Within r2SCAN+rVV10, a random alloy of In0.875Co0.125Sb [F-43m] is found to have a formation energy of -0.1 eV/atom. Within DFT-r2SCAN, the random-alloy phase of Ti0.031Si0.969C [F-43m] is found to have an energy of mixing of 15.6 meV/atom, a solid-solution interaction parameter W of 1.047 eV per shared site, a ρ of 3.24 g/cm³ and a volume in excess of the Vegard's law prediction of 0.0 %. Within r2SCAN+rVV10 with HSE06 band edges, a rhenium-for-molybdenum substitution in 2H-MoSe2 [P6_3/mmc] is found to have a full width at half maximum of the emission band at 300 K for hole capture at charge 0 of 0.24 eV. Within r2SCAN+U, a neutral cobalt vacancy defect in CoTiO3 [R-3] (Co-rich growth conditions) is found to have a ΔM_net of 1 μ_B. Within DFT-r2SCAN, dilute-limit Si incorporation in D019 Co3Pt (remark: it replaces Co; with a chemical potential of -0.1 eV for the replaced atom) is found to have a solution energy relative to the elemental solute of -0.73 eV. Cu2ZrF8 (011) [I222] (outermost layer F, subsurface CuF, from the bulk band edges) was studied in DFT-r2SCAN, where its E_vac − E_CBM equals 6.1 eV. cubic K2MnF6 (111) (outermost layer K, subsurface 3 F, from the bulk band edges) was studied in r2SCAN+U, where its E_vac − E_CBM equals 4.2 eV. Within DFT-HSE06, a pair made of a tantalum-for-hafnium substitution and a lanthanum-for-hafnium substitution in o-HfO2 [Pca2_1] (remark: the host may rearrange around La_Hf–Ta_Hf(+2); the host may rearrange around La_Hf(+2)) is found to have a complex binding energy (positive if bound) for Fermi level at the host's own trapped hole's level of -0.05 eV. Within DFT-r2SCAN, Ba2EuTaO6 (11-20) [R-3] (outermost layer a half-occupied layer of O, subsurface O, from the bulk band edges) is found to have an IP of 5.4 eV. Within r2SCAN+rVV10 with HSE06 band edges, F on O's site in HTeO3 [Pna21] (site 4a at 0.05 0.55 0.41) is found to have a number of unpaired electrons per defect of charge +1 of 0.00, a number of unpaired electrons per defect of charge 0 of 1 and a number of unpaired electrons per defect of charge -1 of 0.00. An oxygen vacancy defect in Mg3ZnO4 [Cmmm] (4h site at (0.25, 0, 0.5)) was studied in r2SCAN with HSE06 band edges (remark: further charges may be stable), where its ZPL (h⁺ capture at q = +1) equals 2.70 eV, its lattice relaxation energy for hole capture by the +1 charge state equals 1.04 eV, its ⟨ħω⟩ (h⁺ capture, initial q = +1) equals 57 meV, its Huang–Rhys factor S (lower bound, hole capture, q = +1) equals 18.3, its classical hole capture barrier (q = +1) equals 0.66 eV and its emission peak energy for radiative hole capture in charge state +1 equals 1.65 eV. A self-trapped electron polaron in GaAlO3 [Pna2_1] was studied in DFT-r2SCAN (remark: no self-trapped carrier was found), where its polaron binding energy equals 0.00 eV.